DFT results

Sn at the In position (Sn_{In}) in tetragonal NiCu2In in P4/mmm, tetragonal (1 in 8) was studied in DFT-r2SCAN, where its substitution energy E_sub equals 0.03 eV.